Q: What does r2SCAN+rVV10 give for α-aluminum fluoride (space group R-3c, no. 167)?
A: The calculated Eg is 9.21 eV.
When AlF3 (R-3c) is measured, the band gap is 11.0 eV (approximate value).

Task: estimate the r2SCAN meta-GGA result for B2K2O6Sn (space group R-3m, no. 166).
Answer: calculated Eg 3.16 eV